Formula, Symmetry, Case, Functional, Remark, Result, measured
Cu₄TiTe₄, #121, -, PBEsol, -, photon energy at which the absorption coefficient reaches 10 μm⁻¹ 1.358 eV; R(589 nm) 45.98 %; real refractive index (589 nm) 3.483; Im(ñ) at 589 nm 2.386; real refractive index (193 nm) 1.816; Im(ñ) at 193 nm 1.761, -
fluorite calcium fluoride, -, -, TM, -, photon energy at which the absorption coefficient reaches 10 μm⁻¹ 7.869 eV; R(589 nm) 4.351 %; real refractive index (589 nm) 1.527; Im(ñ) at 589 nm 0.000; real refractive index (193 nm) 1.688; Im(ñ) at 193 nm 0.000, refractive index 1.4 (at 4000 nm)
Cd₄S₃Te, #8, -, GW (G₀W₀@HSE06), -, photon energy at which the absorption coefficient reaches 10 μm⁻¹ 3.388 eV; R(589 nm) 18.82 %; real refractive index (589 nm) 2.530; Im(ñ) at 589 nm 0.080; real refractive index (193 nm) 2.554; Im(ñ) at 193 nm 1.837, -
AgLiCdSiSe₄, #82, -, RS-DDH, -, photon energy at which the absorption coefficient reaches 10 μm⁻¹ 3.266 eV; R(589 nm) 19.65 %; real refractive index (589 nm) 2.593; Im(ñ) at 589 nm 0.002; real refractive index (193 nm) 2.236; Im(ñ) at 193 nm 1.429, -
Sn₄MgZnO₆, #6, -, HSE06, -, photon energy at which the absorption coefficient reaches 10 μm⁻¹ 2.455 eV; R(589 nm) 20.13 %; real refractive index (589 nm) 2.626; Im(ñ) at 589 nm 0.059; real refractive index (193 nm) 1.531; Im(ñ) at 193 nm 0.839, -
Ba₄SiGe₃N₈, #81, -, HSE06, -, photon energy at which the absorption coefficient reaches 10 μm⁻¹ 4.423 eV; R(589 nm) 15.75 %; real refractive index (589 nm) 2.316; Im(ñ) at 589 nm 0.000; real refractive index (193 nm) 2.693; Im(ñ) at 193 nm 1.187, -
Mg₃Zn₃B₂N₆, #107, -, r²SCAN+rVV10, -, photon energy at which the absorption coefficient reaches 10 μm⁻¹ 3.881 eV; R(589 nm) 17.46 %; real refractive index (589 nm) 2.433; Im(ñ) at 589 nm 0.069; real refractive index (193 nm) 2.099; Im(ñ) at 193 nm 0.973, -
K2LiAgTiS4, P1, -, r²SCAN, -, photon energy at which the absorption coefficient reaches 10 μm⁻¹ 2.604 eV; R(589 nm) 19.13 %; real refractive index (589 nm) 2.508; Im(ñ) at 589 nm 0.315; real refractive index (193 nm) 1.752; Im(ñ) at 193 nm 1.255, -
Ca₂MgV₂O₈, #166, -, revTPSS, -, photon energy at which the absorption coefficient reaches 10 μm⁻¹ 3.956 eV; R(589 nm) 14.55 %; real refractive index (589 nm) 2.234; Im(ñ) at 589 nm 0.000; real refractive index (193 nm) 2.152; Im(ñ) at 193 nm 0.979, -
Bi₄SeTe₅, #10, -, HLE16, -, photon energy at which the absorption coefficient reaches 10 μm⁻¹ 1.535 eV; R(589 nm) 60.07 %; real refractive index (589 nm) 6.318; real refractive index (193 nm) 0.736; Im(ñ) at 193 nm 0.710, -
Zn8S2TeSe5, Pm, -, PBEsol, -, photon energy at which the absorption coefficient reaches 10 μm⁻¹ 2.867 eV; R(589 nm) 25.67 %; real refractive index (589 nm) 3.041; Im(ñ) at 589 nm 0.189; real refractive index (193 nm) 1.735; Im(ñ) at 193 nm 2.063, -
ScNbO4, Cmcm, -, r²SCANh, -, photon energy at which the absorption coefficient reaches 10 μm⁻¹ 5.877 eV; R(589 nm) 11.14 %; real refractive index (589 nm) 2.002; Im(ñ) at 589 nm 0.000; real refractive index (193 nm) 2.998; Im(ñ) at 193 nm 0.700, -
Al6N5P, R3, -, LAK, -, photon energy at which the absorption coefficient reaches 10 μm⁻¹ 4.960 eV; R(589 nm) 14.71 %; real refractive index (589 nm) 2.244; Im(ñ) at 589 nm 0.000; real refractive index (193 nm) 2.803; Im(ñ) at 193 nm 0.849, -
Pb₂Sn₂SeTe₂S, #6, -, r²SCAN, -, photon energy at which the absorption coefficient reaches 10 μm⁻¹ 1.109 eV; R(589 nm) 60.04 %; real refractive index (589 nm) 5.190; Im(ñ) at 589 nm 3.693; real refractive index (193 nm) 1.105; Im(ñ) at 193 nm 1.558, -
ZrTi3O8, Pm, -, PBEsol, -, photon energy at which the absorption coefficient reaches 10 μm⁻¹ 3.090 eV; R(589 nm) 19.61 %; real refractive index (589 nm) 2.590; Im(ñ) at 589 nm 0.000; real refractive index (193 nm) 2.297, -
Bi4SiGeO10, Cm, -, evGW@r²SCAN, -, photon energy at which the absorption coefficient reaches 10 μm⁻¹ 5.578 eV; R(589 nm) 12.84 %; real refractive index (589 nm) 2.117; Im(ñ) at 589 nm 0.000; real refractive index (193 nm) 2.981; Im(ñ) at 193 nm 1.159, -
CsSr2SbO5, Immm, -, PBEsol, -, photon energy at which the absorption coefficient reaches 10 μm⁻¹ 3.891 eV; R(589 nm) 12.44 %; real refractive index (589 nm) 2.090; Im(ñ) at 589 nm 0.000; real refractive index (193 nm) 2.477; Im(ñ) at 193 nm 0.666, -
SrSnH₆, #148, -, r²SCAN, -, photon energy at which the absorption coefficient reaches 10 μm⁻¹ 3.398 eV; R(589 nm) 16.62 %; real refractive index (589 nm) 2.377; Im(ñ) at 589 nm 0.000; real refractive index (193 nm) 2.019; Im(ñ) at 193 nm 1.899, -
SrZrO₃ (strontium zirconate), #26, -, HSE06, -, photon energy at which the absorption coefficient reaches 10 μm⁻¹ 5.658 eV; R(589 nm) 12.25 %; real refractive index (589 nm) 2.077; Im(ñ) at 589 nm 0.000; real refractive index (193 nm) 2.720; Im(ñ) at 193 nm 0.537, -
BaSnS₃, #62, -, r²SCAN, -, photon energy at which the absorption coefficient reaches 10 μm⁻¹ 2.828 eV; R(589 nm) 22.58 %; real refractive index (589 nm) 2.795; Im(ñ) at 589 nm 0.196; real refractive index (193 nm) 2.133; Im(ñ) at 193 nm 2.267, -
TiSn₃S₆Se₂, #166, "substitutional Te impurity at the Se site, site fraction 1/4", PBEsol, -, photon energy at which the absorption coefficient reaches 10 μm⁻¹ 0.974 eV; R(589 nm) 33.99 %; real refractive index (589 nm) 3.208; Im(ñ) at 589 nm 1.317; real refractive index (193 nm) 1.673; Im(ñ) at 193 nm 2.219, -
YLuS₃, #63, -, PBEsol, -, photon energy at which the absorption coefficient reaches 10 μm⁻¹ 2.522 eV; R(589 nm) 29.60 %; real refractive index (589 nm) 3.356; Im(ñ) at 589 nm 0.309; real refractive index (193 nm) 1.906; Im(ñ) at 193 nm 2.018, -
Mg₂AgGaS₄, #121, -, HSE06, -, photon energy at which the absorption coefficient reaches 10 μm⁻¹ 4.420 eV; R(589 nm) 14.03 %; real refractive index (589 nm) 2.198; Im(ñ) at 589 nm 0.000; real refractive index (193 nm) 2.659; Im(ñ) at 193 nm 0.915, -
YGa₃Al₂N₆, #3, -, PBEsol, doubtful: it relaxed to a cell whose proportions differ from the given one's by over 8%, photon energy at which the absorption coefficient reaches 10 μm⁻¹ 3.519 eV; R(589 nm) 20.39 %; real refractive index (589 nm) 2.646; Im(ñ) at 589 nm 0.000; real refractive index (193 nm) 2.538; Im(ñ) at 193 nm 1.916, -
Ca₄BiTe₂Br, #66, -, TM, -, photon energy at which the absorption coefficient reaches 10 μm⁻¹ 2.007 eV; R(589 nm) 30.14 %; real refractive index (589 nm) 3.316; Im(ñ) at 589 nm 0.599; real refractive index (193 nm) 1.393; Im(ñ) at 193 nm 1.795, -